Computed values

1. SrGe3Si (I4mm): LAK DOS near E<sub>F</sub> (about ±0.2 eV) 0.372 states/eV per atom
2. rhombohedral Zn<sub>3</sub>Be<sub>2</sub>S<sub>2</sub>Se<sub>3</sub> (R3m): PBEsol harmonic average of the effective mass of holes over crystal directions 0.347 mₑ
3. tetragonal MoNb<sub>7</sub>Ti<sub>4</sub> (I4/mmm): PBEsol mass per unit volume 7.703 g cm⁻³, mean nearest-neighbour (NN) spacing 2.775 Å, unit-cell edge length a 4.569 Å, lattice constant c 19.37 Å, mean Ti-site bond distance (CN = 8) 2.811 Å
4. SrCa5S6 (C2/m): v2-sregTM harmonic average of the effective mass of holes over crystal directions 0.532 mₑ
5. orthorhombic TiHf<sub>2</sub>GeO<sub>8</sub> (C222), at the lattice parameters of Hf<sub>2</sub>SnGeO<sub>8</sub>: PBEsol (remark: doubtful: two programs disagree under PBEsol) wavenumber of the lowest-lying optical phonon at the Brillouin zone centre (negative if imaginary) 45.24 cm-1
6. monoclinic ordered SrMgZnSi<sub>1.5</sub>Ge<sub>0.5</sub> (C2), at the lattice parameters of Sr<sub>2</sub>Mg<sub>2</sub>Au<sub>2</sub>Si<sub>3</sub>Ge: HSE03 calculated band gap E<sub>g</sub> 0.00 eV
7. orthorhombic Ti<sub>2</sub>Ba<sub>3</sub>O<sub>7</sub> (Fmm2), [010] axis strained uniaxially by -2.25%: PBEsol ε(0) 37.5
8. trigonal NiSrSeO<sub>6</sub> (P312): MACE-MPA-0 (machine-learned potential) (remark: without LO-TO splitting) ω<sub>max</sub>(Γ) 638 cm-1
9. trigonal TlMgO<sub>6</sub>Br (P312), at the lattice parameters of MgTlO<sub>6</sub>I: HSE06 (remark: without LO-TO splitting) ω<sub>max</sub>(Γ) 652 cm-1
10. Y3Mg2Al (P4/mmm), on the lattice of Y3Ag2Al: SCAN DOS near E<sub>F</sub> (about ±0.2 eV) 0.844 states/eV per atom
11. tetragonal Ru<sub>2</sub>LaSiAs (I4mm): r2SCAN ρ<sub>ph</sub>(300 K) in the ab plane 39.93 μΩ-cm, c-axis resistivity due to electron-phonon scattering at room temperature 14.25 μΩ-cm, e-ph coupling constant 0.338, average distance an electron travels between collisions at room temperature 7.307 nm
12. rhombohedral In<sub>2</sub>Zn<sub>2</sub>CdO<sub>6</sub> (R3m), (11-20) biaxial strain, ε = +1.5%: r²SCAN+D3(BJ)-ATM total energy per atom referenced to zero strain 3.339 meV per atom, avg. in-plane stress (+ = tension) 2.694 GPa